Computed values

Task: estimate the r2SCAN, averaged at 300 K result for CaZn₂AsP [P3m1].
Answer: mean hole mass 0.34 mₑ

Task: estimate the r²SCAN result for ThHfO₄ [P2/c].
Answer: calculated least direct gap 5.17 eV

Q: What does r²SCAN give for Al₃Ge₅Si₂As₂ [P-4m2]?
A: The volume is 22.5 Å³/atom.

Q: What does r²SCAN give for ZrPtGe [Pnma]?
A: The mean absorption of a small sphere in water from 400 to 700 nm is 11.1 μm² per μm³.